Crystal & Case & Functional & Remark & Formation energy referenced to solid Ru and gas-phase CH$_{4}$ and H$_{2}$ [eV] \\
\hline
Ru(CH2CHCHCH)(PhEt) adsorbed on Ru(10-15) & PhEt: ethylbenzene & r2SCAN+rVV10//rev-vdW-DF2 & the same calculation in rev-vdW-DF2 missed its lab check & 8.40 \\